Calculated properties

PdNiIn2 (Fm-3m) by HSE12s → lowest optical phonon at the zone centre (negative if imaginary) 102.2 cm⁻¹
Ga2Te5 (Cmc21) by rVV10 → lowest optical phonon at the zone centre (negative if imaginary) 18.16 cm⁻¹
orthorhombic ZrCaO3 (Pnma) by r²SCAN+D3(BJ)-ATM → lowest optical phonon at the zone centre (negative if imaginary) 93.65 cm⁻¹, mean electronic relative permittivity 4.266, long-wavelength refractive index (mean over directions) 2.065; vs experiment: refractive index 2.06 (orthorhombic perovskite, at 589 nm, greatest principal value)
InSc2Li (Cmcm) by PET-OMAD-S (machine-learned potential) → lowest optical phonon at the zone centre (negative if imaginary) 45.46 cm⁻¹
RbK5P2 (P3m1) by hybrid DFT (HSE06) → lowest optical phonon at the zone centre (negative if imaginary) 51.17 cm⁻¹
Hf3Te2Se (R32) by DFT-PBEsol → lowest optical phonon at the zone centre (negative if imaginary) 91.15 cm⁻¹
Hf2In2N (R-3m), on the lattice of Ti2In2N by PET-MAD-S 1.6 (machine-learned potential) → lowest optical phonon at the zone centre (negative if imaginary) 63.35 cm⁻¹
BaAu3Si (R3m) by HSE12s → lowest optical phonon at the zone centre (negative if imaginary) 34.02 cm⁻¹
BaSb (P-6m2) by DFT-PBEsol → lowest optical phonon at the zone centre (negative if imaginary) 79.88 cm⁻¹
InGa5As3Sb3 (P3m1), +2.4% biaxial strain in the (0001) plane, other dimensions held by DFT-PBEsol → lowest optical phonon at the zone centre (negative if imaginary) 30.19 cm⁻¹
ScRuCoIn (F-43m) by PET-OMat-S (machine-learned potential) → lowest optical phonon at the zone centre (negative if imaginary) 141.3 cm⁻¹
SrZnPd2Ga (I-4m2) by PET-OMAD-S (machine-learned potential) → lowest optical phonon at the zone centre (negative if imaginary) 74.74 cm⁻¹